| formula | space group | method | calculated bandgap [eV] |
|---|---|---|---|
| MnFe2Si3 (manganese iron silicide) | Cmmm | LDA | 0.0 |